r2SCAN with half a core hole gives an O atom (neighbours Ga at 1.86 Å (which has 4 O), Zn at 1.94 Å (4 O), In at 2.09 Å (5 O)) in amorphous InGaZnO4 (cooled at 3 K/ps) (defect-free, quenched sample 1, 1 eV broadening, energy scale calibrated to ZnO's measured peak) (remark: not checked against measurements; a learned potential made the glass) a cross section at the 1st of 4 maxima in the O K-edge NEXAFS spectrum of 0.99 Mb, a σ_peak (O K-edge, 2nd of 4 peaks) of 1.03 Mb, a maximum cross-section of the 3rd of 4 peaks in the O K-edge absorption spectrum of 0.55 Mb and an O K-edge NEXAFS peak height (absolute cross section, 4th of 4 peaks) of 0.53 Mb.